| crystal | space group | functional | result |
|---|---|---|---|
| YMnNiC2 | I-4m2 | r²SCAN | CIE L* 76; a* -8; CIELAB b* 6; CIE 1976 a,b chroma 10 |
| Sc2GeP | Cmcm | r²SCAN | heat of formation -1.29 eV atom⁻¹ |